When an O vacancy with added 2 H near the interface of amorphous Al2O3 on ZnO(11-20) (0.5 Å into the a-Al2O3 from interface 1) is calculated with HSE (remark: one site in one model; a lower structure may be missing; the passivant doesn't stay bonded at the defect; includes a wider rearrangement of the stack; not checked against measurements), the binding energy (positive if bound) relative to 2 separate atoms of interstitial H 4.2 Å into the amorphous Al2O3 (Fermi level at the VBM of ZnO) is -4.72 eV.